{"compound": "Ta2NbC3", "space_group": "P-3m1, no. 164", "system": "(10-10) surface, 5.4 Å thick layer", "method": "PBEsol", "E_surf [J m-2]": 3.67}
{"compound": "GaAl2Sb3", "space_group": "P3m1, no. 156", "system": "(11-20) surface, 8.7 Å thick layer", "method": "LDA", "remark": "doubtful: it includes the strain energy of another functional's geometry", "E_surf [J m-2]": 0.68}
{"compound": "CuZr2", "space_group": "I4/mmm", "system": "(001) surface, 5.5 Å film", "method": "PBEsol", "E_surf [J m-2]": 2.22}
{"compound": "ScYN2", "space_group": "P4/mmm, no. 123", "system": "(110) surface, 9.4 Å thick layer", "method": "PET-OMat-S (machine-learned potential)", "E_surf [J m-2]": 0.92}
{"compound": "alpha-LiAlO2", "system": "(11-20) surface, 4.2 Å thick layer", "method": "PBE", "E_surf [J m-2]": 2.10}
{"compound": "antifluorite Mg2Sn", "system": "(111) surface, 11.7 Å thick layer", "method": "PET-OMat-S (machine-learned potential)", "E_surf [J m-2]": 0.43}
{"compound": "InAlCO", "space_group": "P3m1", "system": "(11-20) surface, 5.1 Å film", "method": "MACE-MPA-0 (machine-learned potential)", "E_surf [J m-2]": 0.99}
{"compound": "TiNiSi2", "space_group": "Pmn21, no. 31", "system": "(100) surface, 3.8 Å thick layer", "method": "PET-MAD-S 1.6 (machine-learned potential)", "E_surf [J m-2]": 1.58}
{"compound": "SnSb", "space_group": "I-4m2", "system": "(100) surface, 14.9 Å film", "method": "PBEsol", "E_surf [J m-2]": 0.40}
{"compound": "LiAg2Ge", "space_group": "Fm-3m, no. 225", "system": "(110) surface, 11.4 Å thick layer", "method": "LDA", "remark": "doubtful: it includes the strain energy of another functional's geometry", "E_surf [J m-2]": 0.91}
{"compound": "HgZnO2", "space_group": "P3m1", "system": "(11-20) surface, 6.8 Å film", "method": "r2SCAN+D4", "E_surf [J m-2]": 0.56}
{"compound": "Al5P3As2", "space_group": "Imm2", "system": "(100) surface, 7.9 Å film", "method": "PBE", "E_surf [J m-2]": 0.80}
{"compound": "BeMgO2", "space_group": "P3m1, no. 156", "system": "(11-20) surface, 7.6 Å thick layer", "method": "PBE", "E_surf [J m-2]": 0.58}
{"compound": "NbNiSi", "space_group": "F-43m, no. 216", "system": "(110) surface, 4.0 Å thick layer", "method": "WC", "remark": "doubtful: it includes the strain energy of another functional's geometry", "E_surf [J m-2]": 2.32}
{"compound": "cubic RuTe2", "system": "(001) surface, 9.6 Å thick layer", "method": "PBEsol", "E_surf [J m-2]": 1.06}
{"compound": "Co2GeSi", "space_group": "P21", "system": "(001) surface, 13.7 Å film", "method": "PBEsol", "remark": "doubtful: it includes the strain energy of another functional's geometry", "E_surf [J m-2]": 2.23}
{"compound": "PdNi", "space_group": "C2/m, no. 12", "system": "(001) surface, 13.0 Å thick layer", "method": "PBEsol", "E_surf [J m-2]": 2.10}
{"compound": "FeB-type LaSi", "space_group": "Pnma", "system": "(010) surface, 6.0 Å film", "method": "r²SCAN", "remark": "doubtful: it includes the strain energy of another functional's geometry", "E_surf [J m-2]": 0.92}
{"compound": "PdNiGeSi", "space_group": "Pmn21, no. 31", "system": "(010) surface, 11.4 Å thick layer", "method": "PBE", "E_surf [J m-2]": 1.27}
{"compound": "orthorhombic PdSi", "system": "(001) surface, 15.2 Å thick layer", "method": "MACE-MPA-0 (machine-learned potential)", "E_surf [J m-2]": 1.47}
{"compound": "B3 AlSb", "system": "(110) surface, 13.2 Å thick layer", "method": "PBEsol+D3(BJ)", "remark": "doubtful: it includes the strain energy of another functional's geometry", "E_surf [J m-2]": 0.83}
{"compound": "β-Ga2O3", "space_group": "C2/m, no. 12", "system": "(100) surface, 11.9 Å thick layer", "method": "PBE+D4", "remark": "doubtful: it includes the strain energy of another functional's geometry", "E_surf [J m-2]": 0.83}
{"compound": "wurtzite GaP", "space_group": "P63mc, no. 186", "system": "(11-20) surface, 7.8 Å thick layer", "method": "WC", "remark": "doubtful: it includes the strain energy of another functional's geometry", "E_surf [J m-2]": 0.79, "expt.": "GaP (zinc-blende, F-43m): surface energy = 1.9 J/m² ((110) face)"}
{"compound": "alpha-CdSO4", "system": "(100) surface, 6.6 Å thick layer", "method": "r2SCAN+D4", "remark": "doubtful: it includes the strain energy of another functional's geometry", "E_surf [J m-2]": 0.57}